DFT results

| crystal | space group | system | method | remark | result |
|---|---|---|---|---|---|
| RhGe | No. 62 | Ge_Rh^{0} defect, 32-atom cell, Ge-rich | PET-OMat-S (machine-learned potential) | - | energy of formation 0.86 eV |
| beta-HgS | F-43m | (110) surface, 16.7 Å film | HSE06 | - | electron affinity (EA) 5.04 eV |
| BNbO4 | No. 141 | V_B^{0} defect, 36-atom cell | LDA | doubtful: the moment doesn't fit the electron count, so bands are partly filled on this k-mesh | calculated widest DOS gap near the Fermi level EF 2.286 eV; calculated electronic gap between occupied and empty levels 0.000 eV |
| LiAuSn2 (10-10) surface | No. 164 | 3.8 Å film | rev-vdW-DF2 | doubtful: it includes the strain energy of another functional's geometry | surface energy 0.68 J/m^2 |